Computed values

We ran HSE06@PBE on SiO2 (silica) (space group Pna21, no. 33) and found that its theoretical bandgap is 7.43 eV. Experiment gives SiO2 (phase not stated) a band gap of 9.0 eV (indirect).
When the (10-10) surface of Al5InN6 (space group P31m) (14.4 Å film) is calculated with DFT (LDA), the theoretical bandgap is 2.47 eV.
When GaAlSr2Si2H2 (space group Pm, no. 6) is calculated with revPBE, the theoretical bandgap is 0.48 eV.
We ran r2SCAN+D3(BJ) on GaCuI2Br2 (space group C2/m, no. 12) (remark: doubtful: so small a gap may close between the k-points) and found that its theoretical bandgap is 0.09 eV.